Computed values

crystal, system, functional, remark, impurity scattering potential for electrons (rms matrix element times cell volume) at q = 0.73 Å⁻¹ and 1.51 eV from the conduction band edge [eV Å³]
"Y-substituted InGaZnO₄ (R3m, 11.1% of the In sublattice, 1.4×10²¹ cm⁻³)", "layered Ga/Zn ordering, periodically repeated neutral impurities, r2SCAN lattice of the pure host crystal, spin-orbit coupling not included", HSE06 on r2SCAN geometries, not checked against measurements, 28